Computed values

## Ca3Cr2Si3O12 in Ia-3d
r2SCAN+U and HSE06 results
frequency of the highest polar LO mode: 991 cm^-1

## Li4Al3Ge3O12I sodalite
r2SCAN meta-GGA results
remark: signs depend on the cell's orientation
electronic term of the EO tensor element r41: -0.44 pm/V